At the r2SCAN+rVV10 level, HfO2(110) [Pca2_1] on a RuAl(110) [Pm-3m] substrate (remark: an idealized interface; this method failed its lab check) shows an inverse interface capacitance with frozen ions of -0.4 m²/F and an added equivalent oxide thickness with frozen ions of -0.1 Å.
At the r2SCAN+rVV10 level, BiOCl(001) [P4/nmm] on a WC(10-10) [P-6m2] substrate (remark: an idealized interface; this method failed its lab check) shows an inverse interface capacitance with frozen ions of 6.7 m²/F and an added equivalent oxide thickness with frozen ions of 2.3 Å.
According to r2SCAN+rVV10, Fd-3m C(100) on Fm-3m VN(100) (remark: carriers leaked into the film; an idealized interface; this method failed its lab check) has an inverse interface capacitance with frozen ions of -1.1 m²/F and an added equivalent oxide thickness with frozen ions of -0.4 Å.
At the r2SCAN+rVV10 level, Fm-3m CaF2(110) on Im-3m Ta(110) (remark: an idealized interface; this method failed its lab check) shows an inverse interface capacitance with frozen ions of -0.2 m²/F and an added equivalent oxide thickness with frozen ions of -0.1 Å.
According to r2SCAN+rVV10, SiO2(101) [P4_12_12] on a ML MoS2 substrate (remark: an idealized interface; this method failed its lab check) has an inverse interface capacitance with frozen ions of 1.2 m²/F and an added equivalent oxide thickness with frozen ions of 0.4 Å.
At the r2SCAN+rVV10 level, SiO2(001) [I-42d] (distorted by relaxation) on a TaN(100) [Fm-3m] substrate (remark: an idealized interface; this method failed its lab check) shows an inverse interface capacitance with frozen ions of 3.0 m²/F and an added equivalent oxide thickness with frozen ions of 1.0 Å.
At the r2SCAN+rVV10 level, La2Zr2O7(110) [Fd-3m] on a RuAl(110) [Pm-3m] substrate (remark: an idealized interface; this method failed its lab check) shows an inverse interface capacitance with frozen ions of 2.6 m²/F and an added equivalent oxide thickness with frozen ions of 0.9 Å.
At the r2SCAN+rVV10 level, HfO2(010) [Pbca] on a Fe(110) [Im-3m] substrate (remark: an idealized interface; this method failed its lab check) shows an inverse interface capacitance with frozen ions of -1.7 m²/F and an added equivalent oxide thickness with frozen ions of -0.6 Å.
According to r2SCAN+rVV10, Ca(OH)2(0001) [P-3m1] on a ML WS2 substrate (remark: an idealized interface; this method failed its lab check) has an inverse interface capacitance with frozen ions of 8.8 m²/F and an added equivalent oxide thickness with frozen ions of 3.0 Å.
At the r2SCAN+rVV10 level, SrF2(111) [Fm-3m] on a WN(10-10) [P-6m2] substrate (remark: an idealized interface; this method failed its lab check) shows an inverse interface capacitance with frozen ions of 2.5 m²/F and an added equivalent oxide thickness with frozen ions of 0.9 Å.
At the r2SCAN+rVV10 level, Si3N4(10-10) [P31c] on a WC(10-11) [P-6m2] substrate (remark: an idealized interface; this method failed its lab check) shows an inverse interface capacitance with frozen ions of -2.2 m²/F and an added equivalent oxide thickness with frozen ions of -0.8 Å.
At the r2SCAN+rVV10 level, LaOF(001) [P4/nmm] on a NbN(100) [Fm-3m] substrate (remark: an idealized interface; this method failed its lab check) shows an inverse interface capacitance with frozen ions of -1.3 m²/F and an added equivalent oxide thickness with frozen ions of -0.4 Å.
At the r2SCAN+rVV10 level, HfO2(010) [Pbca] on a W(100) [Im-3m] substrate (remark: an idealized interface; this method failed its lab check) shows an inverse interface capacitance with frozen ions of -1.6 m²/F and an added equivalent oxide thickness with frozen ions of -0.5 Å.
At the r2SCAN+rVV10 level, Ga2O3(0001) [R-3c] on a graphene substrate (remark: an idealized interface; this method failed its lab check) shows an inverse interface capacitance with frozen ions of 7.6 m²/F and an added equivalent oxide thickness with frozen ions of 2.6 Å.
According to r2SCAN+rVV10, SrF2(110) [Fm-3m] on an Au(110) [Fm-3m] substrate (remark: an idealized interface; this method failed its lab check) has an inverse interface capacitance with frozen ions of 2.5 m²/F and an added equivalent oxide thickness with frozen ions of 0.9 Å.
At the r2SCAN+rVV10 level, YScO3(001) [Pnma] on a WC(10-11) [P-6m2] substrate (remark: an idealized interface; this method failed its lab check) shows an inverse interface capacitance with frozen ions of -0.9 m²/F and an added equivalent oxide thickness with frozen ions of -0.3 Å.
At the r2SCAN+rVV10 level, P42/nmc HfO2(001), distorted by relaxation, on P63/mmc Ti(0001) (remark: carriers leaked into the film; an idealized interface; this method failed its lab check) shows an inverse interface capacitance with frozen ions of -3.8 m²/F and an added equivalent oxide thickness with frozen ions of -1.3 Å.
At the r2SCAN+rVV10 level, P41212 SiO2(001) on Im-3m W(100) (remark: an idealized interface; this method failed its lab check) shows an inverse interface capacitance with frozen ions of -2.1 m²/F and an added equivalent oxide thickness with frozen ions of -0.7 Å.
According to r2SCAN+rVV10, BaF2(111) [Fm-3m] on a ML GaSe substrate (remark: an idealized interface; this method failed its lab check) has an inverse interface capacitance with frozen ions of 8.8 m²/F and an added equivalent oxide thickness with frozen ions of 3.0 Å.
At the r2SCAN+rVV10 level, BiOCl(001) [P4/nmm] on a Ta(110) [Im-3m] substrate (remark: an idealized interface; this method failed its lab check) shows an inverse interface capacitance with frozen ions of 0.3 m²/F and an added equivalent oxide thickness with frozen ions of 0.1 Å.
At the r2SCAN+rVV10 level, Fm-3m BaF2(111) on Fm-3m HfN(100) (remark: an idealized interface; this method failed its lab check) shows an inverse interface capacitance with frozen ions of -6.4 m²/F and an added equivalent oxide thickness with frozen ions of -2.2 Å.
At the r2SCAN+rVV10 level, Ga2O3(0001) [R-3c] on a Cu(111) [Fm-3m] substrate (remark: an idealized interface; this method failed its lab check) shows an inverse interface capacitance with frozen ions of -1.7 m²/F and an added equivalent oxide thickness with frozen ions of -0.6 Å.
At the r2SCAN+rVV10 level, P42/mnm MgF2(110) on Fm-3m TaN(100) (remark: an idealized interface; this method failed its lab check) shows an inverse interface capacitance with frozen ions of -1.7 m²/F and an added equivalent oxide thickness with frozen ions of -0.6 Å.
According to r2SCAN+rVV10, YF3(101) [Pnma] on a Fe(110) [Im-3m] substrate (remark: an idealized interface; this method failed its lab check) has an inverse interface capacitance with frozen ions of 0.4 m²/F and an added equivalent oxide thickness with frozen ions of 0.1 Å.